First-principles data

We ran DFT-HSE06 on Au$_{\mathrm{Al}}$ in ordered Sc$_{0.125}$Al$_{0.875}$N (Cm) (chemically ordered alloy, 2a site, 4 N neighbors, mean bond length 1.91 Å) and found that its closest gold–nitrogen distance, charge state -1 is 2.14 angstrom, its off-centre displacement of the Au atom at charge -1 is 0.12 angstrom, its closest gold–nitrogen distance, charge state -2 is 2.23 angstrom and its off-centre displacement of the Au atom at charge -2 is 0.21 angstrom.